BiScSnO$_5$ in P2$_1$/c; r²SCAN+rVV10; density 7.34 g cm⁻³; energy relative to competing phases 10 meV/atom; atomisation energy per atom 5.45 eV per atom